Formula & Space group & Case & Theory & Remark & Result \\
\hline
ordered Cs0.5Li0.5I & P4/nmm & (1 0 0) face, 11.0 Å thick film & rev-vdW-DF2 & - & surface energy γ 0.19 J m-2 \\
Au2IrMg3 & P4/mmm & (1 1 0) face, 11.0 Å thick film & PET-OMat-S (machine-learned potential) & - & surface energy γ 1.12 J m-2 \\
HfPd5Al & P4/mmm & - & r²SCAN & - & unit-cell parameter a 4.009 angstrom; c-axis lattice parameter 6.924 angstrom \\
InAgAu2Y3Mg2 & Amm2 & - & GGA-PBEsol & - & density of states N(E) averaged over approximately EF ± 0.2 eV 0.713 states/eV per atom \\
Au4Al3 & I4/mmm & (110) surface, 4.9 Å film & SCAN+rVV10 & - & density of states N(E) averaged over approximately EF ± 0.2 eV 0.342 states/eV per atom \\
TaCaNO2 & I4/mcm & neutral nitrogen monovacancy, pure-element reservoirs, 40-atom supercell & r2SCAN+SOC & - & formation enthalpy 3.49 eV \\
Zr2GaC & R3m & (11-20) surface, 9.9 Å film & r2SCAN+SOC & doubtful: it includes the strain energy of another functional's geometry & surface energy γ 1.88 J m-2 \\
Hf3NbMn8 & R3m & neutral Mn vacancy (site 1 of 4), 36-atom cell & GGA-PBEsol & - & mean outward relaxation of the nearest neighbours around the defect -0.057 angstrom; max. displacement of host atoms 0.072 angstrom \\
AlAu4Ba2Ge3 & P-4m2 & - & r²SCAN & - & density of states N(E) averaged over approximately EF ± 0.4 eV 0.435 states/eV per atom \\
V2MgO4 & I41/amd & zinc replacing vanadium, 1 of 8 replaced & r2SCAN+D3(BJ)-ATM & - & density of states N(E) averaged over approximately EF ± 0.4 eV 0.403 states/eV per atom; spin polarisation near the Fermi level 7.15 %; M_tot per cell 1.253 μB; highest spin moment of any atom 1.571 μB \\
Na3Sr3Sb2Bi & P-62m & (10-10) surface, 7.1 Å film & HSE & - & E_vac − E_CBM 2.55 eV \\
Cu3PdRuCo2 & Fmm2 & - & GGA-PBEsol & - & cell volume per atom 11.9 Å³/atom \\
GaAuSc & P-62m & zinc replacing gallium, 16.7% Zn-doped & r²SCAN & - & unit-cell parameter a 7.318 angstrom; c-axis lattice parameter 3.515 angstrom; average distance from the dopant site to its 4 nearest neighbors 2.690 angstrom; relative change in volume per atom -0.378 % \\
IrLaCa2 & Pnma & (1 0 0) face, 11.3 Å thick film & SCAN+rVV10 & - & density of states N(E) averaged over approximately EF ± 0.2 eV 0.999 states/eV per atom \\
BaGaAl & P4/nmm & neutral Ga vacancy, 24-atom cell, from the pure elements & OFR2 & doubtful: it includes the strain energy of another functional's geometry & formation enthalpy 2.13 eV \\
SrMgAl3 & I-4m2 & neutral Al interstitial, 45-atom cell & r²SCAN & - & max. displacement of host atoms 0.806 angstrom \\
ordered TaPtAl0.5In0.5 & P-4m2 & - & r2SCAN+SOC & - & cell volume per atom 19.1 Å³/atom \\
Ag3Pt2 & P42/m & (0 0 1) face, 8.0 Å thick film & HSE & - & density of states N(E) averaged over approximately EF ± 0.2 eV 0.412 states/eV per atom \\
VTiO4 & C2/m & - & PBEsol+DMFT & - & largest long-lived d-shell local moment in the paramagnetic state 0.977 μB; largest unscreened (instantaneous) d-shell local moment 1.583 μB \\
Cu2MgSiS4 & Pmn21 & chromium replacing silicon, 1 of 4 replaced & GGA-PBEsol & - & substitutional energy 1.01 eV \\
AlPd5Nb & P4/mmm & - & HSE & - & density of states N(E) averaged over approximately EF ± 0.4 eV 0.289 states/eV per atom \\
FeCoRh2As4 & Cc & - & HSE & - & calculated band-gap energy 0.00 eV \\
Zn2Ni3Hf & P-3m1 & - & GGA-PBEsol & - & formation energy from the elements -0.36 eV/atom \\
CoIr2Ti4 & R-3m & - & PBEsol+DMFT & - & largest long-lived d-shell local moment in the paramagnetic state 0.485 μB; largest unscreened (instantaneous) d-shell local moment 1.610 μB; quasiparticle mass renormalization 1.413 \\